First-principles data

The (001) face of ScCa2O3 (Immm) (d_slab = 4.9 Å) was studied in HSE03, where its density of states within about 0.2 eV of the Fermi energy equals 0.322 states/eV per atom.
The (010) face of AlAuPr (Pnma) (d_slab = 4.5 Å) was studied in PBEsol+SOC, where its density of states within about 0.2 eV of the Fermi energy equals 2.949 states/eV per atom, its maximum atom-resolved spin moment equals 2.198 μ_B and its max. abs. orbital moment on a single atom equals 1.564 μ_B.
A (100)-cut slab of ZnPt5Mn2 (slab thickness ca. 8 Å, Miller indices {110} in the underlying cubic lattice, Cr substitution at the outermost Mn positions) was studied in BEEF-vdW, where its density of states within about 0.2 eV of the Fermi energy equals 0.899 states/eV per atom, its spin polarization near the Fermi level equals 41.90 % and its maximum atom-resolved spin moment equals 3.796 μ_B.
Within HISS, the (0001) face of Bi8AuNi3 (R-3) (d_slab = 3.7 Å) (remark: doubtful) is found to have a density of states within about 0.2 eV of the Fermi energy of 0.367 states/eV per atom.
Within r²SCAN+SOC, the (11-20) face of GeSi6C (R3m) (d_slab = 9.2 Å) is found to have a density of states within about 0.2 eV of the Fermi energy of 0.228 states/eV per atom.
Within rVV10, the (0001) face of Au2Sb (P6_3/mmc) (d_slab = 8.6 Å) is found to have a density of states within about 0.2 eV of the Fermi energy of 0.388 states/eV per atom.
The (10-10) face of AlTi2 (P6_3/mmc) (d_slab = 11.7 Å) was studied in HSE12s, where its density of states within about 0.2 eV of the Fermi energy equals 0.712 states/eV per atom.
NiPd5 (P4/mmm) was studied in GGA-PBEsol, where its density of states within about 0.2 eV of the Fermi energy equals 1.749 states/eV per atom, its spin polarization near the Fermi level equals -37.93 % and its maximum atom-resolved spin moment equals 0.915 μ_B.
SnZrScC (P6_3mc) was studied in GGA-PBEsol, where its density of states within about 0.2 eV of the Fermi energy equals 0.265 states/eV per atom, its G_VRH equals 81.79 GPa, its modulus of elasticity (Hill average) equals 199.5 GPa, its elastic stiffness coefficient c11 equals 239.5 GPa, its elastic stiffness coefficient c12 equals 64.57 GPa and its elastic stiffness coefficient c13 equals 60.08 GPa.
The (11-20) surface of SrPtSb (P-6m2) (6.8 Å film) was studied in rev-vdW-DF2, where its density of states within about 0.2 eV of the Fermi energy equals 0.802 states/eV per atom.
Within r²SCAN+D3(BJ), an atomically thin sheet of SnTi2NbS8 (C2) (3-layer-thick film) is found to have a density of states within about 0.2 eV of the Fermi energy of 0.345 states/eV per atom.
Within GGA-PBEsol, the (001) face of SnNbTi2 (Cmcm) (d_slab = 9.4 Å) is found to have a density of states within about 0.2 eV of the Fermi energy of 1.118 states/eV per atom.